Computed values

Formula & System & Functional & r_Mo–O (bond formed during the reaction) [Å] & Bond order (Mayer) of the Mo–O bond formed on going from reactants to products & H–H distance (bond formed in the reaction) [Å] & H–H Mayer bond order (bond formed in the reaction) & r_H–O (bond formed during the reaction) [Å] & Bond order (Mayer) of the H–O bond formed on going from reactants to products \\
\hline
the reactant complex of the gas-phase reaction MoH2Cp2 + HOSiH2OSiH2OH → MoH(OSiH2OSiH2OH)Cp2 + H2 & singlet; path: direct proton transfer from the second OH; second reactant: a molecular model of a pair of neighbouring silanols; surface modeled: silica & ωB97X-D3(BJ) & 3.66 & 0.00 & 1.91 & 0.04 & 4.14 & 0.00 \\